DFT-PBE gives NaMnAs [P4/nmm] (+2.4% biaxial strain in the (110) plane, other dimensions held) (remark: doubtful) an orientationally averaged effective hole mass (harmonic average) of 0.379 m_0.
revPBE gives B2 Co1 Fe1 [Pmn2_1] (biaxial ε∥ = -0.5%, (010) plane) a mean density of states in a window of roughly ±0.2 eV centred on EF of 0.573 states/eV per atom, a spin polarization ratio near the Fermi energy of -64.71 %, a maximum atom-resolved spin moment of 1.298 μ_B, an energy difference ΔE with respect to the unstrained lattice of 0.474 meV/atom and an average of the two in-plane principal stresses (tension taken as positive) of -2.062 GPa.
SevenNet-0 (machine-learned potential) predicts that In1 O6 Sc3 [Pm] has an enthalpy of formation of -3.0 eV atom⁻¹.
SCAN gives fcc scandium a mean density of states in a window of roughly ±0.2 eV centred on EF of 1.841 states/eV per atom and a mean carrier speed at the Fermi energy of 2.800 10⁵ m/s.